Compound, Space group, Case, Method, Remark, Frequency below which phonons carry 50% of the heat [THz], Phonon mean free path at 50% cumulative thermal conductivity [nm]
4H-carborundum, P6_3mc, "Mo atom occupying a Si lattice site, 4H polytype, quasi-cubic Si site, charge q = 0, spin moment 2 μB, defect density 1 × 10²⁰ cm⁻³, T = 300 K, within the RTA", r²SCAN + T-matrix and Boltzmann transport, this method missed its lab check; leaves out scattering by the defect's spin or reorientation, 2.6, 1100